Calculated properties

| compound | case | functional | remark | ΔE of the transition state vs. lone neutral DB, free H2 and one hole at E_VBM(In0.5Ga0.5As) [eV] | product-state energy referenced to the neutral dangling bond alone, gaseous H2 and a hole at the valence band edge of In0.5Ga0.5As [eV] |
|---|---|---|---|---|---|
| dangling bond of As3≡Ga• type near the In0.5Ga0.5As(110)/Al2O3 interface | 1.2 Å into the In0.5Ga0.5As from interface 1, the upper (110) face of In0.5Ga0.5As against Al2O3, total charge +1, reaction: Ga-H + H in a bond of the channel → bare Ga + H2 | HSE06 | one path at one site in one model; the bonds that change differ from those named; not checked against measurements | 0.44 | -0.83 |